Calculated properties

compound; system; theory; remark; harmonic band position averaged over modes with intensities as weights [cm^-1]
α-cristobalite SiO2(101) with 4.9 single silanols per nm²; band of the antisymmetric C-H stretch of CH3 bonded to O (4 modes per cell) at the reacting site after the step O-H* + SiPh(OMe)3 → O-SiPh(OMe)2* + MeOH, 1.6 nm² cell; DFT-PBEsol; "such values missed their lab check in r2SCAN+rVV10; the product may have lower forms"; 3033